Calculated properties

Al₂In₃P₂As₃ [R3m, #160] by B3LYP (remark: without LO-TO splitting) → highest-frequency Γ mode without LO–TO splitting 424 cm⁻¹
NiAgYGe₂ [I4̄m2, #119] by PBEsol → mean density of states in a window of roughly ±0.2 eV centred on EF 0.408 states/eV per atom, GH 47.37 GPa, modulus of elasticity (Hill average) 125.0 GPa, second-order elastic constant C11 164.0 GPa, second-order elastic constant C12 74.87 GPa, second-order elastic constant C13 95.24 GPa
AgLa₅S₈ [F4̄3m, #216] by PBEsol → mean atomic volume 29.1 Å^3/atom
TiMoS2Te2 [P3m1] by r²SCAN+D3(BJ) → unit cell dimension a 3.438 Å, length of lattice vector c 13.07 Å, ρ 5.751 g/cm³, mean nearest-neighbor separation 2.527 Å